r2SCAN predicts that Ti on the Hf site in AlB2-type HfB2 (1 in 8) has a lattice parameter a of 3.123 Å, a c-axis lattice parameter of 3.455 Å, an average bond length at the dopant site (12 nearest neighbors) of 2.474 Å and a volume change per atom of -1.532 %.
r2SCAN gives Ge substituting for Al in Ag5Al (Pmmn) (1 in 4) (remark: doubtful: the k-mesh, or the interpolation on it, may be too coarse) a lattice parameter a of 4.010 Å, a b lattice parameter of 8.800 Å and a c-axis lattice parameter of 5.780 Å.
r2SCAN predicts that Al5Ga3P6As2 (Pm, monoclinic) has a lattice parameter a of 9.550 Å, a b lattice parameter of 3.902 Å and a c-axis lattice parameter of 9.553 Å.
r2SCAN gives Cd4SSeTe2 (I-42m) a lattice parameter a of 6.302 Å and a c-axis lattice parameter of 12.49 Å.
r2SCAN predicts that W2HfC2 (R-3m, rhombohedral) has a lattice parameter a of 3.093 Å and a c-axis lattice parameter of 22.33 Å.
HSE06 predicts that Se on the O site (site 3 of 6) in δ′-SrSiO3 (P21/c, monoclinic) (1 in 24) has a lattice parameter a of 7.643 Å, a b lattice parameter of 6.043 Å, a c-axis lattice parameter of 13.90 Å, an average bond length at the dopant site (2 nearest neighbors) of 2.308 Å and a volume change per atom of 6.339 %.
r2SCAN+D3(BJ) predicts that Sc substituting for Zr in 1T-ZrTe2 (P-3m1) (1 in 9) has a lattice parameter a of 3.991 Å, a c-axis lattice parameter of 6.691 Å, an average bond length at the dopant site (6 nearest neighbors) of 2.908 Å and a volume change per atom of 0.044 %.
r2SCAN gives Zn6MgO7 (Cm, monoclinic) a lattice parameter a of 14.01 Å, a b lattice parameter of 3.224 Å and a c-axis lattice parameter of 7.882 Å.
r2SCAN gives Ga4FeSr (Pmma, orthorhombic) a lattice parameter a of 7.768 Å, a b lattice parameter of 3.973 Å and a c-axis lattice parameter of 7.407 Å.
r2SCAN predicts that Ge on the Sb site (next to 2 B and 2 Ga) in Ga4BAs3Sb2 (Cm, monoclinic) (1 in 10) has a lattice parameter a of 13.30 Å, a b lattice parameter of 3.955 Å, a c-axis lattice parameter of 9.828 Å, an average bond length at the dopant site (4 nearest neighbors) of 2.328 Å and a volume change per atom of -1.103 %.
HSE06+D3 gives Hf2Se3Te (Pm, monoclinic) a lattice parameter a of 6.512 Å, a b lattice parameter of 3.792 Å, a c-axis lattice parameter of 6.557 Å, a mass density of 7.400 g/cc, a mean distance to the closest neighbouring atom of 2.691 Å and a lattice parameter β (conventional cell) of 90.28 deg.
r2SCAN predicts that Bi on the Sb site (11-fold site) in Ru3Ti2Sb2 (R3m, rhombohedral) (1 in 14) has a lattice parameter a of 4.379 Å, a c-axis lattice parameter of 21.32 Å, an average bond length at the dopant site (11 nearest neighbors) of 2.932 Å and a volume change per atom of 0.412 %.
r2SCAN predicts that B on the Si site (site 1 of 5) in Sn3Si5Ge8 (P3m1, trigonal) (1 in 15) has a lattice parameter a of 4.020 Å, a c-axis lattice parameter of 26.89 Å, an average bond length at the dopant site (4 nearest neighbors) of 2.187 Å and a volume change per atom of -1.802 %.
r2SCAN gives ReNb17N18 (R3m, rhombohedral) a lattice parameter a of 8.877 Å and a c-axis lattice parameter of 16.80 Å.
r2SCAN+D3(BJ) predicts that PdPt5Te12 (C2/m, monoclinic) has a lattice parameter a of 6.916 Å, a b lattice parameter of 11.98 Å and a c-axis lattice parameter of 11.50 Å.
r2SCAN predicts that GaPdCoTi (I-4m2, tetragonal) has a lattice parameter a of 3.892 Å and a c-axis lattice parameter of 7.088 Å.